| Formula | Theory | Remark | ΔE_ST (triplet minus singlet) [kJ/mol] |
|---|---|---|---|
| gaseous Ir((CH3)3CNH)Cl2 | ωB97M-V//ωB97X-D3(BJ) | strong spin-orbit coupling is left out | 25.5 |
| gaseous Ir(CH3N(CH3)NH)Cl2 | r2SCAN-D4//ωB97X-D3(BJ) | strong spin-orbit coupling is left out | 0.8 |
| gaseous RhCl3(CO) | ωB97M-V//ωB97X-D3(BJ) | - | 27.6 |